First-principles data

At the rev-vdW-DF2 level, acac ligand loss from Zn(acac)* to give Zn* + acac* on Ir(111) (acac: acetylacetonate) shows a Zn–O distance in the transition state, breaking bond of 2.50 Å, a modulus of the imaginary harmonic frequency of the transition structure on a rigid slab of 48 cm-1, a net atomic Bader charges summed over the adsorbate in the transition state of 0.05 e and a ZPE correction to the forward barrier of -0.02 eV.